We ran CCSD(T)//ωB97X-D3(BJ) on the gas-phase dissociative electron attachment e⁻ + MeCHO → HCO⁻ + CH3 (parent molecule: acetaldehyde) (remark: not checked against measurements) and found that its thermochemical threshold energy at 0 K is 3.24 eV.

We ran RPBE//rev-vdW-DF2 on atomic hydrogen adsorbed as a layer on Si-terminated tetragonal WSi<sub>2</sub>(112) (surface cell area 1.24 nm²) (remark: not checked against measurements; lies above a mixture of thinner and denser layers in rev-vdW-DF2) and found that its mean formation energy per adsorbate (14.5 per nm², against H2(g)) is -0.10 eV.

When the aqueous cleavage of the Ge-O bond of Ge(OH)3-OGe(OH)3 (a cluster model of GeO2) by H2PO4⁻ (3 further explicit waters, etchant at 1 mol/L, associative path) is calculated with ωB97M-V/SMD//B3LYP-D4 (remark: this method missed its lab check), the electronic energy of the product complex relative to the separated reactants is -80.2 kJ/mol.

We ran ωB97M-V//ωB97X-D3(BJ) on gaseous TiCl3(NC4H8) (name: trichloro(pyrrolidino)titanium) (remark: not checked against measurements; the ion is at best metastable) and found that its adiabatic ionization energy is 8.45 eV.

We ran B2GP-PLYP-D3(BJ)//ωB97X-D3(BJ) on the gas-phase dissociative electron attachment e⁻ + WCp2H → WCpH + Cp⁻ (remark: not checked against measurements) and found that its thermochemical threshold energy at 0 K is 3.80 eV.

We ran scalar-relativistic Hartree-Fock on the Ti + Tl system (two neutral atoms in free space) (lowest-energy electronic solution found, vs. two non-interacting atoms) (remark: not checked against measurements) and found that its interaction energy (0.3 Å apart) is 10000.2 eV, its interaction energy (0.35 Å apart) is 6700.9 eV, its interaction energy (0.4 Å apart) is 4593.8 eV, its interaction energy (0.45 Å apart) is 3244.6 eV, its interaction energy (0.5 Å apart) is 2362.4 eV and its interaction energy (0.6 Å apart) is 1325.8 eV.

When a freestanding (111) thin film (t = 0.73 nm) of Mo (Im-3m) (8-atomic-layer slab, ordered Cl adsorption on the top side at a coverage of 5.8 × 10¹⁴ atoms/cm², conduction along [1-21] at 300 K) is calculated with PBEsol on rescaled r2SCAN geometries (remark: not checked against measurements), the ballistic conductance per width (Fermi level shifted by -0.2 eV) is 5.73 G₀/nm, the ballistic conductance per width (Fermi level shifted by -0.1 eV) is 6.05 G₀/nm, the ballistic conductance per width (Fermi level shifted by +0.1 eV) is 5.09 G₀/nm and the ballistic conductance per width (Fermi level shifted by +0.2 eV) is 3.20 G₀/nm.

When the aqueous reaction HF + SiH3(OH) → SiH3F + H2O (undissociated molecules at 1 mol/L in pure water, no explicit solvent) is calculated with ωB97M-V/C-PCM//B3LYP-D4 (remark: checked against only a few measurements), the Gibbs energy of reaction at 25 °C is -29.6 kJ/mol.

We ran r2SCAN+rVV10 on the etch step (*Si)SiH3 → *SiH + SiH2(g) (SiH2 leaving) on H-terminated Si(111) with one H per top-layer Si atom (1.15 nm² surface cell) (remark: this method missed its lab check on barriers; a structure isn't fully relaxed; no saddle was found) and found that its activation barrier is 2.99 eV.

We ran r2SCAN meta-GGA on wurtzite AlN alloyed with Mg and Hf at 8.33% and 8.33% of the cation sites, respectively ((0001) film, +1% biaxial strain, one Al<sub>40</sub>Mg<sub>4</sub>Hf<sub>4</sub>N<sub>48</sub> SQS) (remark: not checked against measurements) and found that its static permittivity perpendicular to c (at fixed strain) is 8.50 and its static permittivity along c (at fixed strain) is 11.13.

When the reaction [C2H5O]* + MoCl5 → Cl* + [C2H5O]MoCl4 at a full inhibitor layer of ethanol (bound by EtOH + OH* → C2H5O* + H2O; 5.9 per nm²), less one molecule per cell, on amorphous HfO<sub>2</sub> with 6.7×10¹⁴ OH/cm² (1.19 nm² supercell, gas pressure 10 Pa) is calculated with transition-state theory on HSE06-D3(BJ)//r2SCAN+rVV10 (remark: not checked against measurements; a structure isn't fully relaxed; from a constrained structure, not a true saddle; its electronic state is in doubt; one patch of a glass that a learned potential made; the top may be a constrained point on the way into the layer; with estimated vibrations), the log10 of the rate constant of the reaction from the adsorbed state in s⁻¹ (400 °C) is 7.2.

We ran HSE06 ΔSCF on r2SCAN+rVV10 geometries on a C atom (bonded to H and 2 C, and to Zn of the surface) of intact adsorbed MgCp2 on bare non-crystalline InGaZnO<sub>4</sub> (coverage 0.86 × 10¹⁴ cm⁻²) (remark: not checked against measurements; one small patch, and a learned potential made the glass; partly dissociated, with a bond stretched by over 18%; at best metastable, as a reacted form is lower) and found that its core-level C 1s binding-energy shift (relative to C bonded to H, 2 C and Mg in gaseous MgCp2) is -0.07 eV.

When the reaction Cl* + H* → HCl(g) (recombinative desorption) at the two atoms of one dimer (Si-Cl and Si-H) on H-terminated Si(001)-(2×1) apart from the reaction site, with one subsurface As atom directly below the reaction site (2.36 nm² surface cell) is calculated with rev-vdW-DF2//r2SCAN+rVV10 (remark: not checked against measurements; its electronic state is in doubt), the reaction energy (to the separated products) is 2.02 eV and the desorption energy of the gaseous product is 0.16 eV.

When gaseous Ru(NH2) (name: amidoruthenium) is calculated with ωB97M-V//ωB97X-D3(BJ) (remark: not checked against measurements; spin-contaminated), the vertical electron affinity is 0.68 eV.

We ran LAK on r2SCAN geometries on an O atom (bonded to 3 In and 1 Zn; 2.89 Å from the defect) at an O vacancy holding one H (charge -1; as H on metal; the missing O was bonded to 2 In and 2 Zn; nearest metals In at 2.2 Å, In at 2.2 Å, Zn at 2.5 Å, Zn at 2.9 Å and Zn at 3.0 Å) in a-InGaZnO (In:Ga:Zn = 2:1:2) (remark: such values missed their lab check; a learned potential made the glass; it may ionize in a larger cell; metals trap two of the electrons, and in HSE06 such forms are almost never as stable as charge +1; includes a lasting rearrangement of the glass) and found that its quadrupole coupling C_Q of ¹⁷O is -2.94 MHz.

When interstitial N in W (Im-3m) (under 1 bar of N2, if no compound forms) is calculated with r2SCAN meta-GGA (remark: this method missed its lab check on heats of solution), the log10 of the solubility in N atoms per host atom (100 °C) is -24.3, the log10 of the solubility in N atoms per host atom (400 °C) is -15.2 and the log10 of the solubility in N atoms per host atom (800 °C) is -11.0.

We ran CCSD(T)//ωB97X-D3(BJ) on the gas-phase dissociative electron attachment e⁻ + SiF3(NEtMe) → SiF3⁻ + NEtMe (remark: not checked against measurements) and found that its thermochemical threshold energy at 0 K is 2.20 eV.

We ran DFT-LDA on wurtzite AlN with Gd on 16.7% of the cation sites ((0001) film at -2% biaxial strain, one quasi-random Al40Gd8N48 cell, lowest unconstrained path found for polarization reversal in 48 formula units) (remark: not checked against measurements) and found that its switching barrier is 74.6 meV per formula unit.

We ran HSE06 + Boltzmann transport with a constant mean free path on Cu<sub>2</sub>InY<sub>2</sub> (P4/mbm) (after r2SCAN structural relaxation) (remark: the same calculation in r2SCAN missed its lab check) and found that its ordinary weak-field Hall coefficient at 295 K (negative if electron-like) (field along a) is 0.973 ×10⁻¹⁰ m³/C, its ordinary weak-field Hall coefficient at 295 K (negative if electron-like) (field along c) is 2.22 ×10⁻¹⁰ m³/C and its ordinary weak-field Hall coefficient at 295 K (negative if electron-like) (averaged over directions) is 1.39 ×10⁻¹⁰ m³/C.

We ran HSE06 hybrid DFT on interstitial H in a non-crystalline In-Ga-Zn mixed oxide (In:Ga:Zn = 2:2:1 by moles of metal) (168-atom model no. 7, E<sub>F</sub> = E<sub>CBM</sub>, chemical potential from ½H<sub>2</sub>) (remark: a learned potential made the glass; not checked against measurements; includes a lasting rearrangement of the glass) and found that its formation energy at the most stable site (charge -1, as a hydroxyl beside two trapped electrons) is 0.00 eV.

We ran r2SCAN ΔSCF on r2SCAN+rVV10 geometries on a C atom (in C12H33N4Ti; bonded to 2 H, N and C; C-N 1.46 Å, C-C 1.53 Å; one of 3 alike) of reacted Ti(NEtMe)4 (turned into C12H33N4Ti (with H from the slab, on O)) on α-cristobalite SiO<sub>2</sub> (101) with silanol number α<sub>OH</sub> = 4.9 nm⁻² (single silanols) (coverage 0.61 × 10¹⁴ cm⁻²) (remark: its lab check passed, but had no case like this; other products may be lower) and found that its core-level C 1s binding energy (from the vacuum level of the adsorbate-free surface, calibrated to one measured line) is 290.79 eV.

When the reaction CH<sub>3</sub>C(O)O* + O* → CH<sub>2</sub>C(O)O* + OH* on the Rh(211) surface is calculated with r2SCAN+rVV10//rev-vdW-DF2 (remark: the same calculation in rev-vdW-DF2 missed its lab check; the slab's lower magnetic state isn't used), the activation barrier from the separately adsorbed reactants is 1.50 eV.

We ran RPBE on diffusion of the interstitial H along the (011) twin boundary in MnP-type NiSi (remark: not checked against measurements) and found that its migration barrier (along [100]) is 0.42 eV, its migration barrier (along [01-1]) is 0.42 eV, its migration barrier in the easiest direction minus the bulk's is 0.16 eV and its migration barrier in the easiest direction minus the bulk's, plus the segregation energy is 0.05 eV.

When the gas-phase ion-pair formation e⁻ + TaO(OH)2 → TaO(OH)⁺ + OH⁻ + e⁻ is calculated with CCSD(T)//ωB97X-D3(BJ) (remark: not checked against measurements), the thermochemical threshold energy at 0 K is 11.32 eV.